formula  case  functional  remark  result
gaseous Ag(Me-amd)  name: (N,N'-dimethylacetamidinato)silver  binary-encounter-Bethe (BEB) theory on G0W0 levels//ωB97X-D3(BJ)  not checked against measurements  peak electron-impact TICS 23.4 Å²; E(σ_max) for electron-impact ionization 75 eV
gaseous IrMeCl2  name: dichloro(methyl)iridium  binary-encounter-Bethe (BEB) theory on G0W0 levels//ωB97X-D3(BJ)  not checked against measurements  peak electron-impact TICS 16.6 Å²; E(σ_max) for electron-impact ionization 70 eV
gaseous AsHEt  name: ethylhydridoarsenic  binary-encounter-Bethe (BEB) theory on G0W0 levels//ωB97X-D3(BJ)  this method missed its lab check  peak electron-impact TICS 10.8 Å²
gaseous SnH2(NMe2)2  name: bis(dimethylamido)dihydridotin  binary-encounter-Bethe (BEB) theory on Hartree-Fock orbitals with an ωB97M-V threshold  this method missed its lab check  peak electron-impact TICS 20.1 Å²
gaseous ScBr  name: scandium monobromide  binary-encounter-Bethe (BEB) theory on G0W0 levels//ωB97X-D3(BJ)  not checked against measurements; a ground state's spin is unsure  peak electron-impact TICS 9.89 Å²; E(σ_max) for electron-impact ionization 54 eV
gaseous GeCl(OH)2  name: chlorodihydroxogermanium  binary-encounter-Bethe (BEB) theory on G0W0 levels//ωB97X-D3(BJ)  this method missed its lab check  peak electron-impact TICS 10.4 Å²
gaseous Cr(CO)5(SMe2)  name: pentacarbonyl(dimethyl sulfide)chromium  binary-encounter-Bethe (BEB) theory on Hartree-Fock orbitals with an ωB97M-V threshold  not checked against measurements; its ionization threshold is unsure  peak electron-impact TICS 25.3 Å²; E(σ_max) for electron-impact ionization 90 eV
gaseous BMe2(OMe)  name: methoxydimethylborane  binary-encounter-Bethe (BEB) theory on G0W0 levels//ωB97X-D3(BJ)  this method missed its lab check  peak electron-impact TICS 13.0 Å²
gaseous ScCl2(NEt2)  name: dichloro(diethylamido)scandium  binary-encounter-Bethe (BEB) theory on G0W0 levels//ωB97X-D3(BJ)  not checked against measurements  peak electron-impact TICS 24.5 Å²; E(σ_max) for electron-impact ionization 72 eV
gaseous hfac  name: the neutral radical of the hexafluoroacetylacetonato ligand  binary-encounter-Bethe (BEB) theory on G0W0 levels//ωB97X-D3(BJ)  this method missed its lab check  peak electron-impact TICS 17.4 Å²
gaseous SnMe2I2  name: diiododimethyltin  binary-encounter-Bethe (BEB) theory on G0W0 levels//ωB97X-D3(BJ)  this method missed its lab check  peak electron-impact TICS 21.7 Å²
gaseous MoBr2  name: molybdenum dibromide  binary-encounter-Bethe (BEB) theory on G0W0 levels//ωB97X-D3(BJ)  not checked against measurements  peak electron-impact TICS 14.6 Å²; E(σ_max) for electron-impact ionization 61 eV
gaseous Ru(PhEt)(C4H6)  name: (butadiene)(ethylbenzene)ruthenium  binary-encounter-Bethe (BEB) theory on G0W0 levels//ωB97X-D3(BJ)  not checked against measurements  peak electron-impact TICS 39.7 Å²; E(σ_max) for electron-impact ionization 70 eV
gaseous ZrO(OH)2  name: dihydroxooxozirconium  binary-encounter-Bethe (BEB) theory on G0W0 levels//ωB97X-D3(BJ)  not checked against measurements  peak electron-impact TICS 10.7 Å²; E(σ_max) for electron-impact ionization 87 eV
gaseous W(N2)  name: (dinitrogen)tungsten  binary-encounter-Bethe (BEB) theory on G0W0 levels//ωB97X-D3(BJ)  not checked against measurements; a ground state's spin is unsure  peak electron-impact TICS 10.7 Å²; E(σ_max) for electron-impact ionization 60 eV
gaseous MoCp(NH2)2  name: diamido(cyclopentadienyl)molybdenum  binary-encounter-Bethe (BEB) theory on G0W0 levels//ωB97X-D3(BJ)  not checked against measurements; a ground state's spin is unsure  peak electron-impact TICS 25.1 Å²; E(σ_max) for electron-impact ionization 70 eV
gaseous MoCl4  name: molybdenum tetrachloride  binary-encounter-Bethe (BEB) theory on G0W0 levels//ωB97X-D3(BJ)  not checked against measurements  peak electron-impact TICS 18.2 Å²; E(σ_max) for electron-impact ionization 70 eV
gaseous CF2=CH  name: 2,2-difluorovinyl radical  binary-encounter-Bethe (BEB) theory on G0W0 levels//ωB97X-D3(BJ)  this method missed its lab check  peak electron-impact TICS 6.13 Å²
gaseous Rh(EtCp)  name: (ethylcyclopentadienyl)rhodium  binary-encounter-Bethe (BEB) theory on G0W0 levels//ωB97X-D3(BJ)  not checked against measurements  peak electron-impact TICS 27.0 Å²; E(σ_max) for electron-impact ionization 70 eV
gaseous ZnCl(NMe2)  name: chloro(dimethylamido)zinc  binary-encounter-Bethe (BEB) theory on G0W0 levels//ωB97X-D3(BJ)  this method missed its lab check  peak electron-impact TICS 14.5 Å²
gaseous TaF4(SMe)  name: tetrafluoro(methanethiolato)tantalum  binary-encounter-Bethe (BEB) theory on G0W0 levels//ωB97X-D3(BJ)  not checked against measurements  peak electron-impact TICS 14.8 Å²; E(σ_max) for electron-impact ionization 92 eV
gaseous Ru(CO)2  name: dicarbonylruthenium  binary-encounter-Bethe (BEB) theory on G0W0 levels//ωB97X-D3(BJ)  not checked against measurements  peak electron-impact TICS 13.5 Å²; E(σ_max) for electron-impact ionization 80 eV
gaseous GeCl2I  name: dichloroiodogermyl radical  binary-encounter-Bethe (BEB) theory on Hartree-Fock orbitals with an ωB97M-V threshold  this method missed its lab check  peak electron-impact TICS 14.0 Å²
gaseous MoCl3(NCMe)  name: (acetonitrile)trichloromolybdenum  binary-encounter-Bethe (BEB) theory on G0W0 levels//ωB97X-D3(BJ)  not checked against measurements  peak electron-impact TICS 23.2 Å²; E(σ_max) for electron-impact ionization 69 eV
gaseous InH2(SMe)  name: dihydrido(methanethiolato)indium  binary-encounter-Bethe (BEB) theory on G0W0 levels//ωB97X-D3(BJ)  this method missed its lab check  peak electron-impact TICS 12.6 Å²
gaseous SiF3(hfac)  name: trifluoro(hexafluoroacetylacetonato)silane  binary-encounter-Bethe (BEB) theory on G0W0 levels//ωB97X-D3(BJ)  this method missed its lab check  peak electron-impact TICS 22.6 Å²
gaseous SiH2(iBu)  name: dihydrido(isobutyl)silicon  binary-encounter-Bethe (BEB) theory on Hartree-Fock orbitals with an ωB97M-V threshold  this method missed its lab check  peak electron-impact TICS 14.8 Å²
gaseous SnH3Br  name: bromotrihydridotin  binary-encounter-Bethe (BEB) theory on G0W0 levels//ωB97X-D3(BJ)  this method missed its lab check  peak electron-impact TICS 9.78 Å²
gaseous BH3(SMe2)  name: (dimethyl sulfide)trihydridoboron  binary-encounter-Bethe (BEB) theory on Hartree-Fock orbitals with an ωB97M-V threshold  this method missed its lab check  peak electron-impact TICS 12.2 Å²
gaseous HfCp2(OH)2  name: bis(cyclopentadienyl)dihydroxohafnium  binary-encounter-Bethe (BEB) theory on G0W0 levels//ωB97X-D3(BJ)  not checked against measurements  peak electron-impact TICS 32.8 Å²; E(σ_max) for electron-impact ionization 74 eV
gaseous AsFCl  name: chlorofluoroarsenic  binary-encounter-Bethe (BEB) theory on G0W0 levels//ωB97X-D3(BJ)  this method missed its lab check  peak electron-impact TICS 7.98 Å²